Calculated properties

Q: What does DFT (r2SCAN) give for a wurtzite indium antimonide(112̄0) slab [#186] (11.4 Å film) (remark: doubtful: it includes the strain energy of another functional's geometry)?
A: The surface energy is 0.39 J/m2.

Task: estimate the PET-MAD-S 1.6 (machine-learned potential) result for an ordered Ta₀.₅Nb₀.₅P₂(010) slab [#8] (4.9 Å film).
Answer: surface energy 2.11 J/m2

Q: What does MACE-MPA-0 (machine-learned potential) give for an α-cesium fluorosulfite(010) slab [#62] (9.5 Å film)?
A: The surface energy is 0.21 J/m2.

Task: estimate the DFT (PBEsol) result for the (0001) surface of CoAlO3 [R-3] (8.6 Å film).
Answer: surface energy 1.54 J/m2